{"formula": "PtPd2Al(101) surface", "sg": "I4/mcm", "case": "4.4 Å film", "xc": "GGA-PBEsol", "work function φ [eV]": 5.2}
{"formula": "Be2Zr", "sg": "P6/mmm", "case": "(11-20) surface, 9.5 Å film", "xc": "mTASK", "work function φ [eV]": 3.5}
{"formula": "NiAs-type AlP(10-10) surface", "sg": "P63/mmc", "case": "18.6 Å film", "xc": "HSE", "work function φ [eV]": 6.1}
{"formula": "CaPt2GeSi(100) surface", "sg": "P4/nmm", "case": "6.4 Å film", "xc": "HSE", "work function φ [eV]": 4.1}
{"formula": "AgGe2As3(010) surface", "sg": "Cc", "case": "18.3 Å film", "xc": "DFT-LDA", "remark": "doubtful", "work function φ [eV]": 4.9}
{"formula": "Cu2Bi2O2SSe", "sg": "P4mm", "case": "sheet, 2 layers", "xc": "r2SCAN+rVV10", "remark": "doubtful", "work function φ [eV]": 6.3}
{"formula": "Pd5Zn4Al", "sg": "P4/mmm", "case": "(101) surface, 9.0 Å film", "xc": "HSE", "work function φ [eV]": 4.1}
{"formula": "ZrTi3V2C6(110) surface", "sg": "C2/m", "case": "8.7 Å film", "xc": "r²SCAN", "work function φ [eV]": 3.9}